Simulation summary

## Al2NAs (space group P3m1)
DFT-PBEsol results
electronic DOS in a window of about ±0.2 eV centered on the Fermi energy: 0.113 states/eV per atom

## WP2 (tungsten diphosphide) (space group C2/m, monoclinic), at 6 GPa
DFT-PBE results
electronic DOS in a window of about ±0.2 eV centered on the Fermi energy: 0.271 states/eV per atom

## Pt3Ni3P2 (space group P-4m2, tetragonal)
vdW-DF-C09 results
electronic DOS in a window of about ±0.2 eV centered on the Fermi energy: 0.960 states/eV per atom

## SiC (carborundum) (space group P-6m2, hexagonal)
DFT-PBEsol results
electronic DOS in a window of about ±0.2 eV centered on the Fermi energy: 0.284 states/eV per atom
average electron speed at the Fermi level: 10.82 10⁵ m/s
total energy with respect to the Imm2 structure: 575.8 meV/atom

## Sr2NbPbO6 (space group P4/mmm, tetragonal)
DFT-PBEsol results
electronic DOS in a window of about ±0.2 eV centered on the Fermi energy: 0.085 states/eV per atom

## TaWCo6 (space group P-6m2, hexagonal), +2.4% uniaxial strain along [11-20], other dimensions held
DFT-PBE results
electronic DOS in a window of about ±0.2 eV centered on the Fermi energy: 0.980 states/eV per atom

## CSi3 (space group R-3m, rhombohedral)
LAK results
electronic DOS in a window of about ±0.2 eV centered on the Fermi energy: 0.150 states/eV per atom

## SnGeC3 (space group R3m, rhombohedral)
DFT-PBEsol results
electronic DOS in a window of about ±0.2 eV centered on the Fermi energy: 0.047 states/eV per atom

## Li2Ga (space group P63/mmc), on the lattice of Ti2Ga
DFT-PBE results
electronic DOS in a window of about ±0.2 eV centered on the Fermi energy: 0.346 states/eV per atom
ħω_p (directional average): 6.497 eV
Drude ħω_p (ab-plane component): 6.301 eV
intraband plasma energy for polarisation parallel to the c axis: 6.873 eV
orientationally averaged ρλ figure of merit: 10.22 10⁻¹⁶ Ω m²
(ρλ)_ab: 10.70 10⁻¹⁶ Ω m²

## TiMo (space group Pm-3m, cubic)
DFT-PBEsol results
electronic DOS in a window of about ±0.2 eV centered on the Fermi energy: 1.697 states/eV per atom
average electron speed at the Fermi level: 4.213 10⁵ m/s
ħω_p (directional average): 8.631 eV
orientationally averaged ρλ figure of merit: 3.641 10⁻¹⁶ Ω m²

## ordered In0.5Al0.5As0.5Sb0.5 (space group R3m, rhombohedral), +2.25% shear strain between [0001] and [11-20]
revPBE results
remark: doubtful
electronic DOS in a window of about ±0.2 eV centered on the Fermi energy: 0.026 states/eV per atom

## InGa2P2Sb (space group P3m1, trigonal)
DFT-r2SCAN results
electronic DOS in a window of about ±0.2 eV centered on the Fermi energy: 0.087 states/eV per atom

## NbWS2Te2 (space group P-6m2), +5.4% shear strain between [11-20] and [1-100]
SCAN results
electronic DOS in a window of about ±0.2 eV centered on the Fermi energy: 0.582 states/eV per atom

## SiNb3C2N2 (space group P-6m2, hexagonal)
DFT-PBE results
electronic DOS in a window of about ±0.2 eV centered on the Fermi energy: 0.336 states/eV per atom

## CrB-type ScSi (space group Cmcm)
DFT-PBEsol results
electronic DOS in a window of about ±0.2 eV centered on the Fermi energy: 0.532 states/eV per atom
average electron speed at the Fermi level: 4.154 10⁵ m/s

## AgInBr4 (space group P3m1)
PBE+D3(BJ) results
electronic DOS in a window of about ±0.2 eV centered on the Fermi energy: 0.930 states/eV per atom

## TaSe2 (tantalum(IV) selenide), 2D slab
DFT-PBEsol results
electronic DOS in a window of about ±0.2 eV centered on the Fermi energy: 0.600 states/eV per atom

## Ge2Si (space group I4/mmm)
GFN1-xTB (tight binding) results
electronic DOS in a window of about ±0.2 eV centered on the Fermi energy: 0.442 states/eV per atom
average electron speed at the Fermi level: 9.318 10⁵ m/s
total energy with respect to the Cmcm structure: 498.2 meV/atom

## wilkmanite (trinickel tetraselenide) (space group C2/m, monoclinic)
DFT-r2SCAN results
electronic DOS in a window of about ±0.2 eV centered on the Fermi energy: 0.521 states/eV per atom

## ThFe2 (space group Fd-3m, cubic), at 9 GPa
DFT-PBEsol results
electronic DOS in a window of about ±0.2 eV centered on the Fermi energy: 1.409 states/eV per atom
degree of spin polarisation around EF: -49.06 %
largest atomic spin magnetic moment: 1.406 μ_B

## PtPdNi2Si4 (space group Pm, monoclinic), -3.6% biaxial strain in the (010) plane, other dimensions held
RPBE results
electronic DOS in a window of about ±0.2 eV centered on the Fermi energy: 0.308 states/eV per atom
strain-induced change in total energy: 41.16 meV/atom
⟨σ∥⟩ (tension positive): -14.11 GPa

## Ru5Ni3Ag2 (space group Cmmm, orthorhombic), on the lattice of Ru5Pt3Ag2
DFT-r2SCAN results
remark: doubtful: a missing or small moment may come from starting with too little spin, or none
electronic DOS in a window of about ±0.2 eV centered on the Fermi energy: 1.450 states/eV per atom

## BAlSb2 (space group R3m, rhombohedral)
DFT-r2SCAN results
electronic DOS in a window of about ±0.2 eV centered on the Fermi energy: 0.018 states/eV per atom

## Ru2Co2Ni (space group R3m, rhombohedral), on the lattice of Fe2Co2Ni
DFT-PBEsol results
electronic DOS in a window of about ±0.2 eV centered on the Fermi energy: 1.192 states/eV per atom
degree of spin polarisation around EF: -23.37 %
largest atomic spin magnetic moment: 1.562 μ_B